DFT results

Compound  Space group  Case  Method  Remark  Shortest Ar–Se bond length, q = +2 [angstrom]
monoclinic As2Se3  P21/c  interstitial Ar  HSE  the guest may have taken a host atom's site  3.28